Computed values

With r2SCAN meta-GGA, we obtain for C3 Cr2 V2 (#12) a 450 nm reflectance of 48 %, a 550 nm reflectance of 50 %, a 633 nm reflectance of 53 % and a 650 nm reflectance of 54 %. Calculations on Mg3 Pt4 Sc1 (#51) with r2SCAN meta-GGA yield a 450 nm reflectance of 56 %, a 550 nm reflectance of 66 %, a 633 nm reflectance of 71 % and a 650 nm reflectance of 71 %. With r2SCAN meta-GGA, we obtain for Al3 Ca3 Ni1 Sn2 (#189) a 450 nm reflectance of 47 %, a 550 nm reflectance of 55 %, a 633 nm reflectance of 59 % and a 650 nm reflectance of 57 %. With r2SCAN meta-GGA, we obtain for Au1 Rh1 Zn4 (#71) a 450 nm reflectance of 44 %, a 550 nm reflectance of 51 %, a 633 nm reflectance of 58 % and a 650 nm reflectance of 59 %.